Simulation summary

Crystal & Space group & System & Theory & Remark & Result \\
\hline
HfCu$_2$ & P6/mmm & (11$\bar{2}$0) surface plane, 8.4 Å thin film & r2SCAN+rVV10 & doubtful & density of states N(E) averaged over approximately E$_F$ ± 0.2 eV 0.718 states/eV per atom \\
CuPS & Pnma & (010) surface plane, 5.3 Å thin film & DFT (PBEsol) & - & specific surface energy 0.49 J m-2 \\
Ag$_5$Al$_3$ & C2/m & - & HSE06 hybrid DFT & - & density of states N(E) averaged over approximately E$_F$ ± 0.4 eV 0.203 states/eV per atom \\
MgAg$_2$SiTe$_4$ & I$\bar{4}$2m & (100) surface plane, 15.7 Å thin film & SCAN & - & ionization potential (IP) 5.73 eV \\
PdCu5 & Cmmm & (100) surface, 5.5 Å film & r2SCAN+SOC & - & E$_{vac}$ − E$_F$ 4.70 eV \\
PtN2 & Pa-3 & Sb substituting for Pt, 1 in 16 & r2SCAN meta-GGA & - & calculated max. energy gap near E$_F$ 1.314 eV; calculated occupied-unoccupied gap 0.000 eV \\
Ba$_2$ScSnO$_6$ & Fm$\bar{3}$m & $\mathrm{Sn_{i}}^{×}$ center, 30-atom cell, chemical potentials of the pure elements & PET-MAD-S 1.6 (machine-learned potential) & - & formation energy 0.19 eV \\
pyrolusite (manganese dioxide) & - & $\mathrm{v_{Mn}}^{×}$ center, supercell size: 24 atoms & HSE06 hybrid DFT & - & total spin moment m$_s$ of the cell 3 μB; maximum atom-resolved spin moment 2.495 μB \\
copper(I) telluride & Cmcm & - & r2SCAN+D3(BJ) & - & unit cell dimension a 4.073 Å; length of lattice vector b 14.22 Å; lattice parameter c 3.955 Å \\
Hf$_3$ZrSeTe$_7$ & - & $\mathrm{Ta_{Hf}}$ center (site 1 of 3) in a sheet, substituted fraction x = 1/12 & DFT (PBEsol) & - & calculated occupied-unoccupied gap 0.000 eV \\
Ta$_4$C$_2$SbAs & P$\bar{6}$m2 & (11$\bar{2}$0) surface plane, 6.6 Å thin film & r2SCAN meta-GGA & - & specific surface energy 2.12 J m-2 \\
V6Mo & C2/m & (100) surface, 13.3 Å film & HSE06 hybrid DFT & - & density of states N(E) averaged over approximately E$_F$ ± 0.2 eV 0.902 states/eV per atom \\